crystal & system & method & remark & result \\
\hline
loss of one N atom from adsorbed N$_2$O to the Mo(110) surface, leaving NO* and N*, at an oxygen precoverage of 10.7 atoms per nm² & slab area 1.12 × 10⁻¹⁴ cm² per cell & harmonic transition-state theory on optB88-vdW//rev-vdW-DF2 & the same calculation in rev-vdW-DF2 missed its lab check on clean surfaces' barriers; the layer rearranges into a higher form than its reference, and a lower one may exist; the layer has a lower arrangement that the search missed; the barrier may be far too high, as the path may not begin at the reactant's lowest pose; the barrier may be far too high, as the top wasn't joined to the reactant; no saddle, as the path falls straight to the products & 300 °C reverse rate constant per site at unit coverages, log10(k/s⁻¹) -12.0 \\
reaction HCOOH* → CHOH* + O* on Ru(0001) precovered with 2.9 TMM per nm² & 1.02 nm² cell, tmm: trimethylenemethane & harmonic transition-state theory on RPBE//rev-vdW-DF2 & an adsorbed state may be short-lived; the barrier may be too high, as the path starts above the reactants' lowest state & 300 °C reverse rate constant per site at unit coverages, log10(k/s⁻¹) 4.1 \\
reaction Rh(C2H4)2(Cp)* → Rh(C2H4)2* + (Cp)* on Rh(100) & - & harmonic transition-state theory on optB88-vdW//rev-vdW-DF2 & the same calculation in rev-vdW-DF2 missed its lab check on barriers; the barrier may be too low, as DFT didn't follow the whole path & 300 °C reverse rate constant per site at unit coverages, log10(k/s⁻¹) -0.3; log10 of the reactive uptake coefficient per gas-surface collision at T = 300 °C 0.0 \\